First-principles data

Task: estimate the r2SCAN result for a near-interfacial Ge DB with three back bonds to Si in a stack of SiO₂ on strain-relaxed (001) Si₀.₇₅Ge₀.₂₅ (0.5 Å into the Si0.75Ge0.25 from interface 2, total charge +1, reaction: Ge-H + H on an anion → bare Ge + H2) (remark: one path at one site in one model; may include a change elsewhere in the stack; only H's modes are counted; the same calculation in HSE06 missed its lab check).
Answer: zero-point vibrational energy (ZPVE) correction to the forward barrier height, with H -0.137 eV, ZPE correction to the forward barrier (D) -0.097 eV, zero-point correction to the reverse barrier with hydrogen -0.015 eV, ZPVE correction to the reverse reaction barrier with D -0.010 eV, ΔZPE of reaction for H -0.122 eV and change in reaction energy due to zero-point energy, deuterated -0.087 eV

Q: What does r2SCAN+rVV10 give for an O vacancy near the a-SiO₂/monolayer-MoS₂ interface (4.5 Å into the amorphous SiO2 from interface 1, total charge 0, reaction: Si-Si + a free H atom → Si• + H-Si, or a bridge of H) (remark: one path at one site in one model; may include a change elsewhere in the stack; the start was held apart, and is no minimum; a doubtful saddle; no saddle lies above both ends; only H's modes are counted; not checked against measurements)?
A: The zero-point vibrational energy (ZPVE) correction to the forward barrier height, with H is 0.000 eV, the ZPE correction to the forward barrier (D) is 0.000 eV, the zero-point correction to the reverse barrier with hydrogen is -0.182 eV, the ZPVE correction to the reverse reaction barrier with D is -0.129 eV, the ΔZPE of reaction for H is 0.182 eV and the change in reaction energy due to zero-point energy, deuterated is 0.129 eV.

Q: What does r2SCAN give for a Si_3≡C• defect near the interface of SiO₂ on the polar faces of 4H-SiC (0.8 Å into the 4H-SiC from interface 2, the C face, (000-1), of 4H-SiC against SiO2, total charge 0, reaction: C• + H2S → C-SH + H) (remark: one path at one site in one model; the bonds that change differ from those named; the end is hardly a minimum; only H's modes are counted; not checked against measurements)?
A: The zero-point vibrational energy (ZPVE) correction to the forward barrier height, with H is -0.214 eV, the ZPE correction to the forward barrier (D) is -0.151 eV, the zero-point correction to the reverse barrier with hydrogen is -0.008 eV, the ZPVE correction to the reverse reaction barrier with D is -0.005 eV, the ΔZPE of reaction for H is -0.206 eV and the change in reaction energy due to zero-point energy, deuterated is -0.146 eV.

Q: What does r2SCAN give for an N vacancy near the interface of pseudomorphic Al₀.₂₅Ga₀.₇₅N on GaN(0001) (6.2 Å into the GaN from interface 2, the N face, (000-1), of GaN against Al0.25Ga0.75N, total charge +1, reaction: the N vacancy + H2 → 2 H on its cations) (remark: one path at one site in one model; only H's modes are counted; not checked against measurements)?
A: The zero-point vibrational energy (ZPVE) correction to the forward barrier height, with H is -0.096 eV, the ZPE correction to the forward barrier (D) is -0.068 eV, the zero-point correction to the reverse barrier with hydrogen is -0.033 eV, the ZPVE correction to the reverse reaction barrier with D is -0.023 eV, the ΔZPE of reaction for H is -0.064 eV and the change in reaction energy due to zero-point energy, deuterated is -0.045 eV.

Q: What does r2SCAN give for a near-interface Hf-O bond (regular, non-defective) in the HfO₂/Ge(001) stack (1.8 Å into the amorphous HfO2 from interface 1, the upper (001) face of Ge against HfO2, total charge 0, reaction: among the atoms of Hf-O + H2O, a step that breaks Ge-Ge, O-Hf, O-Hf, Hf-O and O-H and forms Ge-O, Hf-O, Hf-O and O-H) (remark: one path at one site in one model; a more direct path may be much lower; an end point may not be fully relaxed; the path dips below its start; r2SCAN's zero-point terms may not suit the hybrids; only H's modes are counted, with one too many at the saddle; not checked against measurements)?
A: The zero-point vibrational energy (ZPVE) correction to the forward barrier height, with H is -0.105 eV, the ZPE correction to the forward barrier (D) is -0.074 eV, the zero-point correction to the reverse barrier with hydrogen is -0.071 eV, the ZPVE correction to the reverse reaction barrier with D is -0.050 eV, the ΔZPE of reaction for H is -0.034 eV and the change in reaction energy due to zero-point energy, deuterated is -0.024 eV.

Q: What does r2SCAN give for the oxygen vacancy near the interface between a HfO₂/SiO₂ stack and Si₀.₅Ge₀.₅(001) strained to the silicon lattice (0.3 Å into the Si0.5Ge0.5 from interface 1, the upper (001) face of Si0.5Ge0.5 against SiO2, total charge +1, reaction: Si-H-Si → Si-Si + H on a nearby anion) (remark: one path at one site in one model; the products have a lower arrangement; only H's modes are counted; not checked against measurements)?
A: The zero-point vibrational energy (ZPVE) correction to the forward barrier height, with H is -0.041 eV, the ZPE correction to the forward barrier (D) is -0.029 eV, the zero-point correction to the reverse barrier with hydrogen is -0.166 eV, the ZPVE correction to the reverse reaction barrier with D is -0.117 eV, the ΔZPE of reaction for H is 0.125 eV and the change in reaction energy due to zero-point energy, deuterated is 0.088 eV.

Task: estimate the r2SCAN result for an O vacancy near the SiO₂/polar-GaN interfaces (6.1 Å into the amorphous SiO2 from interface 1, the Ga face, (0001), of GaN against SiO2, total charge 0, reaction: Si-Si + HF → Si-F + H-Si) (remark: one path at one site in one model; may include a change elsewhere in the stack; only H's modes are counted; not checked against measurements).
Answer: zero-point vibrational energy (ZPVE) correction to the forward barrier height, with H -0.157 eV, ZPE correction to the forward barrier (D) -0.111 eV, zero-point correction to the reverse barrier with hydrogen -0.109 eV, ZPVE correction to the reverse reaction barrier with D -0.077 eV, ΔZPE of reaction for H -0.048 eV and change in reaction energy due to zero-point energy, deuterated -0.034 eV

Q: What does r2SCAN give for a Ge3≡Ge• dangling bond near the Al₂O₃/Ge(001) interface (0.7 Å into the Ge from interface 1, the upper (001) face of Ge against Al2O3, total charge 0, reaction: Ge-H + H2O → Ge-OH + H2) (remark: one path at one site in one model; an end point may not be fully relaxed; more than one step, with one saddle converged; the path dips below its start; only H's modes are counted; not checked against measurements)?
A: The zero-point vibrational energy (ZPVE) correction to the forward barrier height, with H is -0.129 eV, the ZPE correction to the forward barrier (D) is -0.091 eV, the zero-point correction to the reverse barrier with hydrogen is 0.000 eV, the ZPVE correction to the reverse reaction barrier with D is 0.000 eV, the ΔZPE of reaction for H is -0.128 eV and the change in reaction energy due to zero-point energy, deuterated is -0.091 eV.